First-principles data

## PbSnSeTe in P4/mmm, -1% isotropic strain within the (001) plane
vdW-DF2 results
mean atomic volume: 35.3 Å³ per atom

## HfTiVN3 in P-3m1
PBEsol results
density of states within about 0.4 eV of the Fermi energy: 0.534 states/eV per atom